Computed values

orthorhombic Ir₂AgZn₃ (space group Cmmm, #65)
functional: r²SCAN
mean atomic volume: 14.0 Å3/atom

hexagonal CsIrTe₂ (space group P6₃/mmc, #194)
functional: B3LYP
mean atomic volume: 32.6 Å3/atom

trigonal In₂Au₂Sn (space group P3̄m1, #164)
functional: PBEsol
mean atomic volume: 23.2 Å3/atom

rhombohedral ordered HgS₀.₂₅Se₀.₂₅Te₀.₅ (space group R3̄m, #166), under 1.5 GPa pressure
functional: r²SCAN
mean atomic volume: 24.7 Å3/atom

orthorhombic ReCrB₂ (space group Amm2, #38)
functional: HISS
mean atomic volume: 8.9 Å3/atom

rhombohedral Nb₂CSe₂ (space group R3̄m, #166)
functional: HSE06+D3(BJ)
mean atomic volume: 16.1 Å3/atom

monoclinic Pb₂MgSnSe₄ (space group P2/m, #10), +1.5% uniaxial strain parallel to [010]
functional: HSE06
mean atomic volume: 26.8 Å3/atom

monoclinic ordered Sc₀.₂₅In₀.₂₅Al₀.₂₅Ga₀.₂₅N (space group Cm, #8)
functional: r²SCAN
mean atomic volume: 10.6 Å3/atom

monoclinic ordered Mg₀.₅Zn₀.₅Se₀.₂₅Te₀.₇₅ (space group Cm, #8)
functional: AM05
mean atomic volume: 30.0 Å3/atom

tetragonal ordered Ba₀.₂₅Ca₀.₇₅S (space group P4/mmm, #123), under 2 GPa pressure
functional: vdW-DF2
mean atomic volume: 26.7 Å3/atom

trigonal In₃P₂ (space group P3̄m1, #164)
functional: HSE06
mean atomic volume: 24.6 Å3/atom

trigonal ordered Mg₀.₃₇₅Hg₀.₁₂₅Zn₀.₅Se (space group P3m1, #156)
functional: r²SCAN
mean atomic volume: 24.9 Å3/atom